{"formula": "CoFe", "sg": "R-3m", "case": "(11-20) surface plane, 6.3 Å film", "xc": "EAM (force field)", "surface energy γ [J/m²]": 2.02}
{"formula": "pyrite-type palladium diselenide", "case": "(110) surface plane, 8.8 Å film", "xc": "SevenNet-0 (machine-learned potential)", "surface energy γ [J/m²]": 0.15}
{"formula": "double perovskite cesium sodium indium chloride", "case": "(110) surface plane, 11.1 Å film", "xc": "PBEsol+D3", "remark": "doubtful: it includes the strain energy of another functional's geometry", "surface energy γ [J/m²]": 0.37}
{"formula": "TiIrSi₂", "sg": "Pmn2₁", "case": "(100) surface plane, 7.9 Å film", "xc": "DFT-PBE", "surface energy γ [J/m²]": 1.29}
{"formula": "NbMo2", "sg": "Fmmm", "case": "(100) surface, 4.8 Å film", "xc": "WC", "remark": "doubtful: it includes the strain energy of another functional's geometry", "surface energy γ [J/m²]": 3.43}
{"formula": "TaP (tantalum phosphide)", "sg": "I4₁md", "case": "(110) surface plane, 3.5 Å film", "xc": "DFT-r2SCAN", "remark": "doubtful: it includes the strain energy of another functional's geometry", "surface energy γ [J/m²]": 2.29}
{"formula": "δ-tungsten mononitride", "sg": "P-6m2", "case": "(11-20) surface plane, 8.5 Å film", "xc": "DFT-PBE", "remark": "doubtful: it includes the strain energy of another functional's geometry", "surface energy γ [J/m²]": 1.74}
{"formula": "RuAl₂", "sg": "I4/mmm", "case": "(100) surface plane, 9.4 Å film", "xc": "PET-OMAD-S (machine-learned potential)", "surface energy γ [J/m²]": 2.52}